First-principles data

With DFT (LDA), we obtain for a sheet of BN (Fmm2) (1 layer) a conduction band minimum below the vacuum level of 1.56 eV. In experiments on BN (cubic, F-43m), the electron affinity is -0.3 eV.

With DFT-r2SCAN, we obtain for Cs2PtC2 (11-20) (P-3m1) (11.5-Å-thick slab) a conduction band minimum below the vacuum level of 0.75 eV.

With WC, we obtain for Tl6TeO6 (0001) (R-3) (11.2-Å-thick slab) a conduction band minimum below the vacuum level of 2.59 eV.

Calculations on a (11-20)-oriented surface of sodium yttrium sulfide (NaYS2) (R-3m) (9.8-Å-thick slab) with DFT-PBE yield a conduction band minimum below the vacuum level of 2.84 eV.

Calculations on a nanosheet of BiSbSe3 (R3m) (1 layer thick) with r2SCAN+rVV10 (remark: doubtful) yield a conduction band minimum below the vacuum level of 4.87 eV.

With PBEsol+D3(BJ), we obtain for HgZnSeTe (11-20) (P3m1) (8.6-Å-thick slab) a conduction band minimum below the vacuum level of 4.35 eV.

With DFT-PBE, we obtain for the (010) surface of SiGe (Cm) (3.9 Å film, hydrogen-capped) a conduction band minimum below the vacuum level of 2.96 eV.

With PBE+D3(BJ), we obtain for the (001) surface of stishovite (SiO2) (P42/mnm) (5.4 Å film) a conduction band minimum below the vacuum level of 3.66 eV. Experiment gives SiO2 (phase not stated) an electron affinity of 0.9 eV.